DFT results

| Crystal | Symmetry | Functional | Average nearest-neighbor distance at the 3-coordinate Ti site [Å] |
|---|---|---|---|
| C2 Sc2 Ti1 | C2/m, no. 12 | r2SCAN meta-GGA | 2.079 |
| Al1 Ga2 N3 Ti6 | C2/m, no. 12 | r2SCAN meta-GGA | 2.077 |